{"compound": "trigonal VCr2C2H", "space_group": "P-3m1", "method": "PBEsol", "bulk elastic modulus [GPa]": 294}